| Crystal | Space group | Functional | Result | experiment |
|---|---|---|---|---|
| Rb2FeF5 | Pnma | r²SCAN+U | largest spin moment within a sphere 4.03 μB; best other order less best altermagnet -33 meV per magnetic atom | ordered moment 3.4 μB (for Fe, extrapolated to low temperature, non-collinear, neutron diffraction) |
| monoclinic PaCuNaSe4 | #11 | r²SCAN | states at the Fermi level 0.12 per eV per atom | - |
| triclinic Ba4Ge2Te5Se3 | #1 | r²SCAN+rVV10 | gap slope with pressure -61.1 meV/GPa; calculated gap slope with log volume 1.75 eV; calculated least direct gap slope with log volume 1.75 eV; hydrostatic bulk modulus 28.7 GPa | - |
| hexagonal YRbSe2 | #194 | r²SCAN+rVV10 shifted to the HSE06 gap | refractive index at 589 nm (across c) 2.41; refractive index at 589 nm (along c) 2.29 | - |